| crystal | symmetry | system | theory | result |
|---|---|---|---|---|
| cubic ordered Mg0.25Hg0.75Se | P-43m, cubic | (100) slab | r2SCAN meta-GGA | ionization potential (IP) 5.78 eV |
| orthorhombic NaAgAs | Imm2, orthorhombic | - | linear response in r2SCAN | electron-phonon coupling parameter λ_el-ph 0.304 |
| triclinic Mg2Ga2Se2S3 | P1, triclinic | - | HSE06 hybrid DFT | computed VBM–CBM gap 3.33 eV |
| Ga2PbTe | I-42d | - | r2SCAN+rVV10 | cell volume per atom 30.9 Å³ per atom |
| monoclinic V5C2 | C2/m, monoclinic | (11-1) slab | r2SCAN meta-GGA | workfunction 3.91 eV |
| Sr3Pt2Sn2 | Pbcm | - | r2SCAN meta-GGA | cell volume per atom 27.6 Å³ per atom |
| Hf2AlC MAX phase | P63/mmc | (20-21) surface | r2SCAN meta-GGA | E_surf 2.09 J/m2 |
| NaGeN | P63mc | - | r2SCAN+rVV10 | theoretical density 4.35 g/cm^3; energy relative to competing phases 52 meV atom⁻¹; cohesive energy E_c 3.60 eV per atom |